First-principles data

Crystal, Case, Method, Remark, Equilibrium trap charge state with the Fermi level at E_v of In0.5Ga0.5As [e], "q(E_F = E_CBM), In0.5Ga0.5As [e]"
substitutional As on the Ga site near the interface of In0.5Ga0.5As grown pseudomorphically on InP(001), "5.2 Å into the In0.5Ga0.5As from interface 1, site bonded to 4 As", TASK, one site in one model; shallow levels aren't counted, 2, 0.00
Ga-on-As substitution close to the Al2O3/In0.5Ga0.5As(110) heterointerface, "depth 3.1 Å into In0.5Ga0.5As from interface 1 (top In0.5Ga0.5As(110)/Al2O3 interface), bonded to 2 Ga and 2 In", HISS, one site in one model; shallow levels aren't counted, 2, 0.00